Li2PtGa [F-43m], -1.5% (110) biaxial strain / optB88-vdW / density of states within about 0.2 eV of the Fermi energy: 0.334 states/eV per atom / avg. Fermi velocity vF: 8.682 10⁵ m/s
Nb2O5 [Pmmn] / r2SCAN / energy per atom referenced to the I4/mmm structure: -154.9 meV atom⁻¹
Ca2Ti2MnO8 [C2/m], +2% (001) biaxial strain / PBEsol / distance from titanium to the furthest atom in its first coordination sphere: 2.108 Å / out-of-plane strain normal to (001): -1.963 %
IrCoCu4Al6 [P2/m], at a pressure of 8 GPa / CHGNet 0.3.0 (machine-learned potential) / volume: 13.1 Å^3/atom